Computed values

SrPaO2N (I4/mcm) by r²SCAN → electrons per atom (filled shells, N 2p) 4.0, band centre from the valence band top (filled shells, N 2p) -1.99 eV
NaPdH2F8 (P-1) by r2SCAN+rVV10 → electrons per atom (filled shells, Pd 4d) 7.3, band centre from the valence band top (filled shells, Pd 4d) -4.28 eV, electrons per atom (filled shells, H 1s) 0.2, band centre from the valence band top (filled shells, H 1s) -5.74 eV, electrons per atom (filled shells, F 2p) 5.5, band centre from the valence band top (filled shells, F 2p) -2.35 eV